Computed values

Q: What does HSE give for Ga6InP7 [R3m] (+2% equibiaxial strain in (0001), other strain components zero)?
A: The average nearest-neighbour interatomic distance is 2.392 Å, the distance from indium to the closest atom in its first coordination shell is 2.499 Å and the longest In bond length in the first coordination shell is 2.565 Å.

Q: What does GGA-PBEsol give for NbHf2C2N [I4mm] (at the lattice parameters of Hf2ZrC2N)?
A: The average nearest-neighbour interatomic distance is 2.270 Å and the mean distance d_avg of the 6 nearest atoms from the Nb site is 2.296 Å.

Task: estimate the r²SCAN result for Ga3BN2P2 [P-4m2] (on the lattice of Al3BN2P2).
Answer: average nearest-neighbour interatomic distance 1.966 Å and average first-shell bond length around the Ga site 1.960 Å

Task: estimate the r²SCAN result for Lu3LaN2Se2F2 [Cm] (+1% equibiaxial strain in (010), other strain components zero).
Answer: average nearest-neighbour interatomic distance 2.383 Å, distance from nitrogen to the closest atom in its first coordination shell 2.173 Å and longest N bond length in the first coordination shell 2.364 Å